Simulation summary

## BaAu2GaGe in P4/nmm, (100) surface, 4.6 Å film
PBEsol results
work function Φ: 3.09 eV

## TiCo3Al2 in Cmmm, (010) surface, 18.3 Å film
PBEsol results
magnetic moment: 0.04 μ_B/atom